Simulation summary

Nb3GeC (Cmcm) by r2SCAN => unscreened intraband plasma energy 3.51 eV, minimum unscreened plasma energy over polarizations 2.79 eV, lowest volume plasmon energy Ep 20.58 eV, solar absorptance αs (opaque) 42 %, luminous transmittance of a 10 nm thick film 21 %, width of the hyperbolic frequency range 0.00 eV
Hf4TlInC2 (P-6m2) by r2SCAN => unscreened intraband plasma energy 4.15 eV, minimum unscreened plasma energy over polarizations 1.86 eV, lowest volume plasmon energy Ep 14.85 eV, solar absorptance αs (opaque) 47 %, luminous transmittance of a 10 nm thick film 25 %, width of the hyperbolic frequency range 0.00 eV
Ti4CuC3 (P63/mmc) by r2SCAN => unscreened intraband plasma energy 3.13 eV, minimum unscreened plasma energy over polarizations 2.52 eV, lowest volume plasmon energy Ep 12.41 eV, solar absorptance αs (opaque) 46 %, luminous transmittance of a 10 nm thick film 26 %, width of the hyperbolic frequency range 0.00 eV
L12 LuAl3 by r2SCAN => unscreened intraband plasma energy 6.21 eV, lowest volume plasmon energy Ep 15.79 eV, solar absorptance αs (opaque) 40 %, luminous transmittance of a 10 nm thick film 12 %, average interband contribution to Im(ε) in the 800–2500 nm range 11
TiCu2 (I4/mmm) by r2SCAN => unscreened intraband plasma energy 2.88 eV, minimum unscreened plasma energy over polarizations 2.06 eV, lowest volume plasmon energy Ep 13.74 eV, solar absorptance αs (opaque) 47 %, luminous transmittance of a 10 nm thick film 24 %, width of the hyperbolic frequency range 0.00 eV
Mg3NiIn (Pmma) by r2SCAN => unscreened intraband plasma energy 5.24 eV, minimum unscreened plasma energy over polarizations 4.39 eV, lowest volume plasmon energy Ep 11.78 eV, localised surface plasmon Q factor (−ε1/ε2) for 633 nm light 0.52, solar absorptance αs (opaque) 26 %, luminous transmittance of a 10 nm thick film 16 %
Sc4Ni2PtZn (R-3m) by r2SCAN => unscreened intraband plasma energy 3.60 eV, lowest volume plasmon energy Ep 13.34 eV, localised surface plasmon Q factor (−ε1/ε2) for 633 nm light 0.13, solar absorptance αs (opaque) 42 %, luminous transmittance of a 10 nm thick film 42 %, width of the hyperbolic frequency range 0.00 eV
Y2Cu2Sn (P4/mbm) by r2SCAN => unscreened intraband plasma energy 3.95 eV, minimum unscreened plasma energy over polarizations 2.82 eV, lowest volume plasmon energy Ep 13.90 eV, solar absorptance αs (opaque) 42 %, luminous transmittance of a 10 nm thick film 26 %, width of the hyperbolic frequency range 0.00 eV
Ta3W5 (P4/mmm) by r2SCAN => unscreened intraband plasma energy 6.55 eV, minimum unscreened plasma energy over polarizations 5.51 eV, localised surface plasmon Q factor (−ε1/ε2) for 633 nm light 0.02, solar absorptance αs (opaque) 38 %, luminous transmittance of a 10 nm thick film 20 %, width of the hyperbolic frequency range 0.00 eV
V6MnNi (Pm-3) by r2SCAN => unscreened intraband plasma energy 3.67 eV, lowest volume plasmon energy Ep 11.62 eV, localised surface plasmon Q factor (−ε1/ε2) for 633 nm light 0.32, solar absorptance αs (opaque) 33 %, luminous transmittance of a 10 nm thick film 14 %, average interband contribution to Im(ε) in the 800–2500 nm range 68
MgZr2Pd2Zn2 (C2/m) by r2SCAN => unscreened intraband plasma energy 3.61 eV, minimum unscreened plasma energy over polarizations 3.25 eV, lowest volume plasmon energy Ep 13.25 eV, localised surface plasmon Q factor (−ε1/ε2) for 633 nm light 0.26, solar absorptance αs (opaque) 41 %, luminous transmittance of a 10 nm thick film 28 %
Au3In2Ga (C2/c) by r2SCAN => unscreened intraband plasma energy 7.24 eV, minimum unscreened plasma energy over polarizations 7.04 eV, lowest volume plasmon energy Ep 10.16 eV, localised surface plasmon Q factor (−ε1/ε2) for 633 nm light 1.5, solar absorptance αs (opaque) 16 %, luminous transmittance of a 10 nm thick film 18 %
BaSrAuGeSi2 (Fmmm) by r2SCAN => unscreened intraband plasma energy 1.62 eV, minimum unscreened plasma energy over polarizations 1.24 eV, lowest volume plasmon energy Ep 12.02 eV, solar absorptance αs (opaque) 57 %, luminous transmittance of a 10 nm thick film 29 %, width of the hyperbolic frequency range 0.00 eV
Ag2Au7Ga2 (Immm) by r2SCAN => unscreened intraband plasma energy 6.00 eV, minimum unscreened plasma energy over polarizations 5.47 eV, localised surface plasmon Q factor (−ε1/ε2) for 633 nm light 1.5, solar absorptance αs (opaque) 23 %, luminous transmittance of a 10 nm thick film 32 %, width of the hyperbolic frequency range 0.00 eV
Ca3HfPd4 (P4/mmm) by r2SCAN => unscreened intraband plasma energy 4.12 eV, minimum unscreened plasma energy over polarizations 2.99 eV, lowest volume plasmon energy Ep 10.72 eV, localised surface plasmon Q factor (−ε1/ε2) for 633 nm light 1.2, solar absorptance αs (opaque) 33 %, luminous transmittance of a 10 nm thick film 48 %
Sc5Mg4Hf (P4/mmm) by r2SCAN => unscreened intraband plasma energy 3.20 eV, minimum unscreened plasma energy over polarizations 1.65 eV, lowest volume plasmon energy Ep 12.72 eV, localised surface plasmon Q factor (−ε1/ε2) for 633 nm light 0.35, solar absorptance αs (opaque) 40 %, luminous transmittance of a 10 nm thick film 33 %